Simulation summary

r²SCAN on HSE06 geometries predicts that molybdenum in an interstitial position (Moᵢ) in 4H-SiC (4H polytype, charge +3, spin 3/2, about C3v symmetry, nucleus: Si with 4 C at 1.76 to 2.06 Å and 1 Mo at 2.27 Å, 2.27 Å from the atom with the most spin, mean of 3 alike) (remark: the ground state is unsure; the isotropic part lacks core polarization) has an isotropic hyperfine constant a(²⁹Si) of 10.9 MHz and an anisotropic part b of the silicon-29 hyperfine interaction (where A∥ = a + 2b) of 0.73 MHz.
hybrid DFT (HSE06) gives a substitutional bismuth dopant paired with a substitutional tellurium dopant (Bi_Si–Te_Si) in Si (charge 0, spin 1/2, about C3v symmetry, nucleus: Si with 3 Si at 2.33 to 2.34 Å and 1 Te at 2.58 Å, with the most spin, mean of 3 alike) (remark: probably depends on the cell's size; the isotropic part lacks core polarization) an isotropic hyperfine constant a(²⁹Si) of -11.1 MHz and an anisotropic part b of the silicon-29 hyperfine interaction (where A∥ = a + 2b) of -9.74 MHz.
DD-PBE0 on HSE06 geometries gives carbon on the silicon site paired with hafnium on the silicon site (C_Si–Hf_Si) in β-Si₃N₄ (charge -3, spin 1/2, about C1 symmetry, nucleus: Si with 4 N at 1.69 to 1.75 Å, 4.06 Å from the atom with the most spin) (remark: the isotropic part lacks core polarization) an isotropic hyperfine constant a(²⁹Si) of -20.8 MHz and an anisotropic part b of the silicon-29 hyperfine interaction (where A∥ = a + 2b) of -1.31 MHz.
PBEsol on HSE06 geometries predicts that vanadium in an interstitial position in zinc blende Si₀.₅Ge₀.₅ (an ordered alloy, charge +2, spin 3/2, about Td symmetry, nucleus: Si with 4 Ge at 2.39 to 2.40 Å, 4.62 Å from the atom with the most spin, mean of 12 alike) (remark: the isotropic part lacks core polarization) has an isotropic hyperfine constant a(²⁹Si) of -1.04 MHz and an anisotropic part b of the silicon-29 hyperfine interaction (where A∥ = a + 2b) of 0.16 MHz.
DD-PBE0 on HSE06 geometries gives magnesium on the silicon site paired with magnesium on the silicon site (Mg_Si–Mg_Si) in alpha-quartz SiO₂ (charge -1, spin 1/2, about C1 symmetry, nucleus: Si with 4 O at 1.60 to 1.70 Å, 2.63 Å from the atom with the most spin) (remark: the isotropic part lacks core polarization) an isotropic hyperfine constant a(²⁹Si) of 9.78 MHz and an anisotropic part b of the silicon-29 hyperfine interaction (where A∥ = a + 2b) of -0.68 MHz.
PBEsol on HSE06 geometries predicts that F on O's site next to P on Si's site in HfSiO4 (I41/amd) (charge +1, spin 1/2, about Cs symmetry, nucleus: Si with 4 O at 1.62 to 1.65 Å, 2.71 Å from the atom with the most spin) (remark: this charge is never the stable one; the isotropic part lacks core polarization) has an isotropic hyperfine constant a(²⁹Si) of 10.9 MHz and an anisotropic part b of the silicon-29 hyperfine interaction (where A∥ = a + 2b) of -1.24 MHz.
DD-PBE0 on HSE06 geometries gives an oxygen–silicon divacancy (V_O–V_Si) in zircon-type ZrSiO₄ (charge -3, spin 1/2, about Cs symmetry, nucleus: Si with 4 O at 1.63 to 1.64 Å, 2.93 Å from the atom with the most spin) (remark: the isotropic part lacks core polarization) an isotropic hyperfine constant a(²⁹Si) of -39.6 MHz and an anisotropic part b of the silicon-29 hyperfine interaction (where A∥ = a + 2b) of -0.60 MHz.
DD-PBE0 on HSE06 geometries gives Cr on Si's site in Si2N2O (Cmc21) (charge +1, spin 1/2, about C1 symmetry, nucleus: Si with 1 O at 1.61 Å and 3 N at 1.71 to 1.77 Å, 3.02 Å from the atom with the most spin) (remark: the isotropic part lacks core polarization) an isotropic hyperfine constant a(²⁹Si) of -26.6 MHz and an anisotropic part b of the silicon-29 hyperfine interaction (where A∥ = a + 2b) of -2.17 MHz.